{"formula": "orthorhombic zinc silicon nitride", "sg": "Pna2_1", "case": "(100) slab, 10.5 Å slab", "xc": "DFT (PBEsol)", "valence band maximum below the vacuum level [eV]": 5.61}
{"formula": "Ru3TiO8", "sg": "R-3", "case": "V_O (q = 0) (next to 3 Ru), 24-atom supercell", "xc": "DFT-LDA", "average DOS within approximately ±0.4 eV of the Fermi level [states/eV per atom]": 0.729}